CoNi5Ir2 (Pbam, no. 55) by r²SCAN => states at Fermi level with spin-orbit coupling 1.03 per eV per atom, cohesive energy with spin-orbit coupling 5.02 eV/atom
TaRuRhIn (F-43m, no. 216) by r²SCAN => states at Fermi level with spin-orbit coupling 0.53 per eV per atom
Ag14AuZn (Amm2, no. 38) by r²SCAN => states at Fermi level with spin-orbit coupling 0.26 per eV per atom
Mg6IrAg2 (P-3m1) by r²SCAN => states at Fermi level with spin-orbit coupling 0.37 per eV per atom
Y3IrPtAgIn3 (P-6, no. 174) by r²SCAN => states at Fermi level with spin-orbit coupling 0.60 per eV per atom
Ho3Ir4Ge13 (Pm-3n, no. 223) by r²SCAN => states at Fermi level with spin-orbit coupling 0.33 per eV per atom
PdAg4Au2 (Cmmm, no. 65) by r²SCAN => states at Fermi level with spin-orbit coupling 0.28 per eV per atom
TiAl3-type Pd3Tl by r²SCAN => states at Fermi level with spin-orbit coupling 0.34 per eV per atom
Y3Rh2Sn3 (Cmcm, no. 63) by r²SCAN => states at Fermi level with spin-orbit coupling 0.53 per eV per atom
Nb3Ir4Zn (P4/mmm, no. 123) by r²SCAN => states at Fermi level with spin-orbit coupling 0.78 per eV per atom, cohesive energy with spin-orbit coupling 6.27 eV/atom
NiCuAu (Cmcm, no. 63) by r²SCAN => states at Fermi level with spin-orbit coupling 0.60 per eV per atom
Y5Pt2Ag (I4/mcm, no. 140) by r²SCAN => states at Fermi level with spin-orbit coupling 0.87 per eV per atom
Sr4PtAg (P4/mmm) by r²SCAN => states at Fermi level with spin-orbit coupling 0.60 per eV per atom
Ba6RhI3Br2 (C2/m, no. 12) by r2SCAN+rVV10 => states at Fermi level with spin-orbit coupling 0.25 per eV per atom
Hf4PdAg (P4/mmm, no. 123) by r²SCAN => states at Fermi level with spin-orbit coupling 0.62 per eV per atom
Sc2NiPt (P4/mmm, no. 123) by r²SCAN => states at Fermi level with spin-orbit coupling 0.61 per eV per atom, cohesive energy with spin-orbit coupling 5.32 eV/atom